First-principles data

According to DD-RSH-CAM, a Sn_W center in 2H-tungsten disulfide has a q_min (lowest stable charge state) of -2 e.
According to HSE, a Cr_Ga center in gallium antimonide-I (remark: a charge may not be stable; this method missed its lab check) has a q_min (lowest stable charge state) of -2 e.
At the r2SCAN with HSE06 band edges level, a Cu_Zr center in ordered Hf₀.₅Zr₀.₅O₂ (P-1, no. 2) (alloy with an ordered atomic arrangement) (remark: a further charge may be stable; this method missed its lab check) shows a q_min (lowest stable charge state) of -3 e.
According to r2SCAN with HSE06 band edges, a Fᵢ center in rutile tin dioxide (remark: a lower state may be missing; a further charge may be stable) has a q_min (lowest stable charge state) of -1 e.
According to r2SCAN with HSE06 band edges, a Moᵢ center in rhombohedral aluminum fluoride (remark: a lower state may be missing) has a q_min (lowest stable charge state) of -2 e.
According to HSE, a Nᵢ center in orthorhombic germanium selenide (remark: a charge may not be stable; a lower state may be missing; this method missed its lab check) has a q_min (lowest stable charge state) of -3 e.
At the HSE level, a Ge_W center in tungsten trioxide (WO₃) (P2₁/c, no. 14) (remark: a charge may not be stable; a further charge may be stable) shows a q_min (lowest stable charge state) of -2 e.
At the r2SCAN with HSE06 band edges level, Rh on Zr's site in monoclinic ZrO2 (P21/c) (remark: a further charge may be stable) shows a q_min (lowest stable charge state) of -3 e.
According to r2SCAN with HSE06 band edges, a Naᵢ center in LiNbO3-type lithium tantalate (remark: a lower state may be missing; a further charge may be stable) has a q_min (lowest stable charge state) of 0.00 e.
According to HSE, a Pt_C center in diamond (carbon) (remark: a charge may not be stable) has a q_min (lowest stable charge state) of -2 e.
At the r2SCAN with HSE06 band edges level, a Cu_Ga center in zinc-blende gallium phosphide (F-43m, no. 216) (remark: a further charge may be stable; this method missed its lab check) shows a q_min (lowest stable charge state) of -2 e.
According to DD-RSH-CAM, interstitial Ru in In4AsP3 (P-43m) (an ordered alloy) (remark: a lower state may be missing; this method missed its lab check) has a q_min (lowest stable charge state) of 0.00 e.
At the DD-RSH-CAM level, Rh on Al's site in zinc-blende AlAs (F-43m) (remark: a charge may not be stable) shows a q_min (lowest stable charge state) of -2 e.
At the r2SCAN with HSE06 band edges level, O on Ge's site in diamond-cubic Ge (Fd-3m) (remark: a charge may not be stable; a further charge may be stable; this method missed its lab check) shows a q_min (lowest stable charge state) of -2 e.
According to HSE, an Auᵢ center in sapphire (alumina) (remark: a lower state may be missing; the carriers may be the host's own; a further charge may be stable; this method missed its lab check) has a q_min (lowest stable charge state) of -1 e.
At the HSE level, Pt on Ti's site in rutile TiO2 (P42/mnm) (remark: a charge may not be stable) shows a q_min (lowest stable charge state) of -2 e.